Calculated properties

According to PBE0-D3(BJ)//ωB97X-D3(BJ), the gas-phase dissociative electron attachment e⁻ + 1,3-C4F6 → CF2CFCCF2 + F⁻ (parent molecule: hexafluoro-1,3-butadiene) (remark: not checked against measurements) has a thermochemical reaction threshold ΔE(0 K) of 1.22 eV. At the r2SCAN-D4//ωB97X-D3(BJ) level, the gas-phase dissociative electron attachment e⁻ + Ta(NEtMe)2 → Ta(NEtMe)⁻ + NEtMe (remark: not checked against measurements) shows a thermochemical reaction threshold ΔE(0 K) of 3.63 eV. At the PBE0-D3(BJ)//ωB97X-D3(BJ) level, the gas-phase ion-pair formation e⁻ + Mo(allyl)(CO)2 → Mo(allyl)(CO)⁻ + CO⁺ + e⁻ (remark: not checked against measurements; a ground state's spin is unsure) shows a thermochemical reaction threshold ΔE(0 K) of 14.97 eV. According to PBE0-D3(BJ)//ωB97X-D3(BJ), the electron-induced dipolar dissociation of gaseous HfOF2 into O⁻ and HfF2⁺ (remark: not checked against measurements) has a thermochemical reaction threshold ΔE(0 K) of 13.01 eV. At the B2GP-PLYP-D3(BJ)//ωB97X-D3(BJ) level, the gas-phase dissociative electron attachment e⁻ + SiMe(OH)2 → Si(OH)2 + CH3⁻ (remark: not checked against measurements) shows a thermochemical reaction threshold ΔE(0 K) of 1.75 eV. At the ωB97M-V//ωB97X-D3(BJ) level, the appearance of Ir⁺ from gas-phase IrI under electron impact (co-products: I + 2 e⁻) (remark: not checked against measurements; includes a large, rough spin-orbit shift; a ground state's spin is unsure) shows a thermochemical reaction threshold ΔE(0 K) of 11.44 eV. According to PBE0-D3(BJ)//ωB97X-D3(BJ), the gas-phase dissociative electron attachment e⁻ + ReO3Cl → ReO3 + Cl⁻ (remark: not checked against measurements) has a thermochemical reaction threshold ΔE(0 K) of 0.71 eV. At the r2SCAN-D4//ωB97X-D3(BJ) level, the gas-phase ion-pair formation e⁻ + GaF3(OMe2) → GaF2(OMe2)⁺ + F⁻ + e⁻ (remark: not checked against measurements) shows a thermochemical reaction threshold ΔE(0 K) of 9.36 eV.